Simulation summary

Compound; Symmetry; Theory; ΔHf [eV atom⁻¹]
MgCu2SiS4; I-42m; LDA; -0.84
KAu3S2; P-3m1; SevenNet-0 (machine-learned potential); -0.45
HgSnCl6; R-3, #148; SevenNet-l3i5 (machine-learned potential); -0.77
Cd5S2Te3; R3m, #160; PET-OMat-S (machine-learned potential); -0.49